* free-standing α-Ga₂O₃(011̄2) thin film (corundum, R3̄c, 7 cation layers), Miller indices referred to a 5.0 × 5.0 × 13.4 Å cell, clean surface: r2SCAN+rVV10 (remark: not checked against measurements) surface energy (mean of both faces) 1.98 J/m², energy relative to the bulk β (C2/m) phase 468.8 meV per cation, energy of the crystal that it was cut from relative to the bulk β (C2/m) phase -1.3 meV per cation, magnitude of the difference between its faces' vacuum levels 1.32 eV
* slab model of the orthorhombic Pca21 ZrO₂ (101) surface (free-standing, 8 cation layers), P along c, 1 F⁻ added to the P+ surface and 1 H⁺ to the P− surface per 37 Å²: LDA on r2SCAN+rVV10 geometries (remark: not checked against measurements) surface energy (mean of both faces, relative to the crystal and free HF at 0 K) 1.22 J/m², energy relative to the bulk monoclinic (P21/c) phase and free HF at 0 K 393.8 meV per cation, energy of the crystal that it was cut from relative to the bulk monoclinic (P21/c) phase 40.1 meV per cation, energy change from the bare film (per pair of charges put on the faces, taking up HF, negative if favorable) -3.703 eV
* unsupported ultrathin film of rutile-phase SnO₂ (P42/mnm) consisting of 6 cation planes parallel to (101), 1 O replaced by 2 Cl apiece on each surface per 27 Å² cell: r2SCAN on r2SCAN+rVV10 geometries (remark: not checked against measurements) surface energy (mean of both faces, relative to the crystal and free HCl and H2O at 0 K) 0.87 J/m², energy relative to the bulk rutile (P42/mnm) phase and free HCl and H2O at 0 K 247.1 meV per cation, energy change from the bare film (per O replaced by 2 Cl, taking up HCl and giving off H2O, negative if favorable) -1.441 eV, magnitude of the difference between its faces' vacuum levels 0.00 eV
* cobalt monosilicide (space group P2₁3, cubic), (301) slab, outer planes as cut: Si/Si/Si2/Co at depths of 0.0/0.1/0.3/0.6 Å: optB88-vdW//rev-vdW-DF2 (remark: not checked against measurements) surface energy (at mid-range chemical potentials) 2.08 J/m²